Calculated properties

Q: What does HSE06 ΔSCF on r2SCAN+rVV10 geometries give for a surface Ga atom (bonded to 3 O, and to C of the adsorbate; 0.1 Å above the adsorbate-free surface's top heavy atom) beside intact adsorbed acetylacetone (enol) on β-Ga2O3 (010) surface without adsorbates (at a coverage of 0.73/nm²) (remark: its lab check passed, but had no case like this; the surface is metastable, as it has a lower form; its calibration, in a metal, may not carry over; at best metastable, as a reacted form is lower; a bond of the surface opens)?
A: The binding energy Eb of the gallium 2p3/2 level with respect to the vacuum level of the surface without adsorbates (calibrated to one measured line) is 1122.82 eV.

Task: estimate the rev-vdW-DF2 result for the reaction Al(CH3)* + H* → Al* + CH4* on Al-terminated D023-ZrAl3(110).
Answer: dTS(Al-C), breaking bond 2.18 Å, carbon-hydrogen distance in the activated complex (bond being formed) 1.45 Å, TS imaginary mode frequency with a frozen slab (absolute value) 1342 cm^-1, net charge on the adsorbate at the saddle point (Bader partitioning) -0.34 e and ΔE_ZPE‡ for the forward reaction -0.02 eV

Task: estimate the rev-vdW-DF2 result for atomic B on the Si/Ti-terminated C54-TiSi2(131) surface (a < b < c setting, B coverage 1.4 nm⁻², lowest-energy site).
Answer: height of the boron atom over the uppermost atoms of the pristine surface -0.61 Å, B–Si nearest-neighbour distance 2.03 Å and net charge on boron (Bader partitioning) -1.55 e

Q: What does RPBE on rescaled r2SCAN geometries give for decohesion at a (100) layer of manganese atoms substituting for molybdenum in cubic molybdenum (Im-3m) (2.52 Mn atoms/nm² (1 per 4 primitive surface cells), charge-neutral supercell, cleaved between atomic layers 1.58 Å apart) (remark: the same calculation in r2SCAN missed its lab check; may be of another magnetic state)?
A: The E_seg per Mn atom (bulk → relaxed cleavage surface, negative values weaken cohesion) is -1.01 eV and the relative change in relaxed work of separation with respect to the pure crystal is -6.8 %.

Task: estimate the LAK on r2SCAN geometries result for an In atom (bonded to 5 O; 3.45 Å from the defect) at an O vacancy (charge +2; the missing O was bonded to 1 In and 3 Zn; nearest metals Zn at 1.8 Å, Zn at 2.0 Å, In at 2.7 Å, Zn at 2.7 Å and In at 3.3 Å) in a-In-Zn-O (cation ratio In:Zn = 2:1) (remark: such values missed their lab check, which had only other elements; a learned potential made the glass).
Answer: ¹¹⁵In quadrupolar coupling constant C_Q -181 MHz

Q: What does r2SCAN+rVV10 give for a surface O atom (bonded to 2 Hf, and to Mo of the adsorbate; 0.3 Å below the adsorbate-free surface's top heavy atom) beside intact adsorbed MoF6 on bare monoclinic HfO2(001) (coverage 0.95 per nm²) (remark: the surface is metastable, as it has a lower form; partly dissociated, with a bond stretched by over 18%; at best metastable, as a reacted form is lower; a bond of the surface opens)?
A: The shortest O–Hf bond length is 2.29 Å, the maximum bond distance r_max(O–Hf) is 2.39 Å and the oxygen–molybdenum bond distance to the adsorbate is 1.79 Å.

Task: estimate the DD-PBE0 result for substitutional Cl at the O site in low-density amorphous InGaZnO4 (ρ = 5.24 g/cm³) (O site originally coordinated by Ga (1.82 Å), Zn (1.90 Å) and In (2.11 Å)) (remark: a learned potential made the glass; not checked against measurements; one site in one model).
Answer: Fermi level, counted upwards from the conduction band minimum, at which the ion takes two electrons and parts into a neutral O vacancy and a distant ion (charge +1) -0.63 eV

Q: What does HSE06 on r2SCAN geometries give for a Zn atom (bonded to 4 O and 1 H; to 5 O without the defect; 1.94 Å from the defect) at an O vacancy holding one H (charge -1; as H on metal; the missing O was bonded to 2 In and 2 Zn; nearest metals In at 1.9 Å, Zn at 2.1 Å, Zn at 2.1 Å, In at 2.2 Å and Zn at 3.5 Å) in a-In-Zn-O (cation ratio In:Zn = 1:2) (remark: such values missed their lab check; a learned potential made the glass; it may ionize in a larger cell; metals trap two of the electrons, and in HSE06 such forms are almost never as stable as charge +1)?
A: The ⁶⁷Zn NMR quadrupolar coupling parameter C_Q is 21.5 MHz.

Task: estimate the ωB97M-V/SMD//B3LYP-D4 with no outer waters result for aqueous [CrO2(C2O4)(H2O)] (distorted trigonal bipyramidal, singlet, ligand bound by 2 carboxyl O; ligand, in any protonation state: oxalate).
Answer: HOMO energy -10.669 eV, LUMO level (possibly a diffuse orbital) -2.542 eV, continuum solvation free energy ΔG_solv -107.6 kJ mol⁻¹ and μ 13.35 D

Q: What does r2SCAN+rVV10 give for a surface Ti atom (bonded to 2 F and 3 O, and to 2 O of the adsorbate; 1.0 Å below the adsorbate-free surface's top heavy atom) beside intact adsorbed acetylacetone (enol) on fluorinated anatase TiO2 (101) with 5.2 terminal F per nm² plus 5.2 bridging F per nm² (at a coverage of 0.86/nm²) (remark: a bond of the surface opens)?
A: The shortest Ti–F bond length is 1.75 Å, the maximum bond distance r_max(Ti–F) is 2.03 Å, the shortest Ti–O bond length is 1.99 Å, the maximum bond distance r_max(Ti–O) is 2.19 Å, the distance from Ti to the nearest O atom of the adsorbate is 2.05 Å and the d_max(Ti–O) to the adsorbate is 2.35 Å.

Task: estimate the HSE06 result for W_Zr in monoclinic zirconia (charge -1, spin 3/2, about C1 symmetry, nucleus: Zr with 7 O at 2.05 to 2.27 Å, 3.18 Å from the atom with the most spin).
Answer: net unpaired spin inside the atomic Voronoi polyhedron 0.008 electrons, s-orbital spin population in the atom's PAW sphere 0.002 electrons and d-projected spin magnetization within the atom's PAW sphere 0.005 electrons

Task: estimate the HSE06 ΔSCF result for an O atom (bonded to 2 Si at 1.61 to 1.62 Å with an angle of 153°; 2.5 Å from the defect's centre; 4.9 Å into the amorphous SiO2 from the other interface) at an O vacancy (charge 0; 5.5 Å into the amorphous SiO2 from the interface) in a stack of SiO2 on Si(110) (remark: atoms' shifts narrowly missed their lab check; one small model of the interface).
Answer: ΔEB(O 1s) relative to the same atom in the defect-free system -0.12 eV

Q: What does BEEF-vdW on rev-vdW-DF2 geometries give for an ordered monolayer of the thiol C6HF5S (R-SH → RS* + ½ H2, R = pentafluorophenyl) on uncoated TiN(100) substrate (packing density 3.2 molecules/nm², 2 per supercell) (remark: not checked against measurements)?
A: The ΔE_rxn per molecule (vs uncoated surface + gas, negative if favourable) is -1.41 eV and the work function Φ of the uncoated substrate is 3.14 eV.

Q: What does HSE06 ΔSCF on r2SCAN+rVV10 geometries give for a surface Al atom (bonded to 3 N and F; 1.8 Å below the adsorbate-free surface's top heavy atom) beside intact adsorbed CO on AlN(0001) with 0.75 F per top-layer Al atom (at a coverage of 1.00/nm²) (remark: its lab check passed, but had no case like this; the slab has an unscreened polarization field; the slab's own field lowers the top's lines by roughly 0.55 eV against the substrate's; its calibration, in a metal, may not carry over; a bond of the surface opens)?
A: The binding energy Eb of the aluminum 2p3/2 level with respect to the vacuum level of the surface without adsorbates (calibrated to one measured line) is 81.13 eV.

Task: estimate the HISS result for O interstitial near the interface of SiO2 and Si0.5Ge0.5(001) strained to Si (0.3 Å into the amorphous SiO2 from interface 1, bonded to 2 Si at charge 0, bonded to 2 Si at charge -2, Fermi level at the VBM of Si0.5Ge0.5, against O2 molecules) (remark: one site in one model; not checked against measurements).
Answer: formation energy (q = 0) -4.04 eV

Q: What does rev-vdW-DF2 give for the band of the C-H stretch of CH2 bonded to C and N (the higher in wavenumber of 2 such; 2 modes per cell) at the reacting site after the step Si-H* + Hf(NEtMe)4 → Si-Hf(NEtMe)3* + HNEtMe on hydrogen-terminated silicon (100)-(2×1) with one hydrogen atom at each end of every dimer (1.2 nm² per periodic cell) (remark: not checked against measurements; the product may have lower forms)?
A: The IR band intensity per simulation cell (electric field along the surface normal) is 2.0 km/mol.